Calculated properties

Formula  Symmetry  experiment  Method  Result
Sr2SeS  P4/mmm  -  PBE  density 4.016 g/cm³; mean distance to the nearest neighbour 3.093 Å; mean distance from S to its 6 nearest neighbours 3.093 Å; mean distance from Se to its 6 nearest neighbours 3.093 Å
TiMoWSnS$_8$  P$\bar{1}$, #2  -  r2SCAN  density 4.700 g/cm³; mean distance to the nearest neighbour 2.427 Å; lattice constant a 6.658 Å; lattice constant b 6.768 Å; lattice constant c 7.413 Å; mean distance from Mo to its 6 nearest neighbours 2.424 Å
TiSn$_3$Si$_4$S$_{16}$  I$\bar{4}$m2, #119  -  PBE+D3(BJ)  density 3.156 g/cm³; mean distance to the nearest neighbour 2.261 Å; lattice constant a 7.013 Å; lattice constant c 22.02 Å; mean distance from Sn to its 4 nearest neighbours 2.397 Å; mean distance from Ti to its 4 nearest neighbours 2.259 Å
SnGeSi$_2$O$_8$  P1, #1  -  PBE  density 3.168 g/cm³; mean distance to the nearest neighbour 1.691 Å; lattice constant a 5.146 Å; lattice constant b 5.157 Å; lattice constant c 7.415 Å; mean distance from Sn to its 4 nearest neighbours 1.965 Å
HfZr$_3$Ge$_2$Si$_6$  C2, #5  -  PBEsol  density 6.443 g/cm³; mean distance to the nearest neighbour 2.656 Å; lattice constant a 8.971 Å; lattice constant b 8.660 Å; lattice constant c 5.082 Å; β of the conventional cell 90.00 °
In$_2$GaAl$_3$Sb$_5$As  Cm, #8  -  r2SCAN  density 4.899 g/cm³; mean distance to the nearest neighbour 2.630 Å; lattice constant a 14.54 Å; lattice constant b 4.403 Å; lattice constant c 12.45 Å; β of the conventional cell 115.2 °
molybdic anhydride  P6/mmm, #191  MoO3 (orthorhombic, Pnma): density = 4.69 g/cm³  PBE  density 3.929 g/cm³; mean distance to the nearest neighbour 1.910 Å; lattice constant a 7.431 Å; lattice constant c 3.817 Å; mean distance from Mo to its 6 nearest neighbours 1.910 Å
Ni$_3$Pt$_5$GeSi$_3$  Pm, #6  -  PBE  density 12.69 g/cm³; mean distance to the nearest neighbour 2.365 Å; lattice constant a 6.260 Å; lattice constant b 3.636 Å; lattice constant c 7.525 Å; β of the conventional cell 90.76 °